DFT results

[r²SCAN] V₂AlC (vanadium aluminum carbide) (space group P6₃/mmc), potassium diffusing by the vacancy mechanism, substituting for Al, as a complex with a vacant Al site: magnetic moment of the potassium atom in the minimum-energy configuration = 0 μB, defect relaxation volume in the ground state = 10.2 Å^3, minimum K-V distance in the ground state = 2.41 Å, minimum K-Al distance in the ground state = 2.79 Å